First-principles data

Task: estimate the ωB97M-V/C-PCM//B3LYP-D4 result for Ge–Si bond cleavage in Ge(SiH3)3-SiH3 (a cluster model of SiGe) by HF together with H3O⁺ in aqueous solution (1 M pre-complexed etchant, +3 explicit H2O, direct reaction, no adduct formed) (remark: this method missed its lab check).
Answer: Gibbs energy of the reactant complex relative to the separated reactants (25 °C) 40.4 kJ/mol, Gibbs energy of the transition state relative to the separated reactants (Ge-F forms, Ge-Si breaks and 3 H transfers, 25 °C) 197.1 kJ/mol and Gibbs energy of the product complex relative to the separated reactants (25 °C) 36.9 kJ/mol

Task: estimate the ωB97M-V/C-PCM//B3LYP-D4 result for W–O bond cleavage in WO2(OH)-OWO2OH (a cluster model of WO3) by F⁻ in aqueous solution (plus 2 explicit H2O, etchant conc. 1 M, route beginning with attachment of the incoming group to the metal) (remark: this method missed its lab check; includes the metal's uptake of water; the metal may hold too few waters; forms with a further bridge, which can be much lower, were left out).
Answer: Gibbs energy of the reactant complex relative to the separated reactants (25 °C) -94.9 kJ/mol, Gibbs energy of the first transition state relative to the separated reactants (W-F forms, 25 °C) -94.1 kJ/mol, Gibbs energy of the intermediate relative to the separated reactants (with the bond whole and a new group other than water on the metal, 25 °C) -124.4 kJ/mol, Gibbs energy of the second transition state relative to the separated reactants (W-O breaks and H transfer, 25 °C) -90.6 kJ/mol and Gibbs energy of the product complex relative to the separated reactants (25 °C) -106.9 kJ/mol